Within CCSD(T)//ωB97M-V, the gas-phase reaction Se(NEt2)2 + NH3 → Se(NH2)(NEt2) + HNEt2 (remark: not checked against measurements; the barrier from the reactants' complex may be much higher) is found to have an enthalpy of activation at 298 K (one step, relative to separated reactants) of 135.9 kJ mol⁻¹.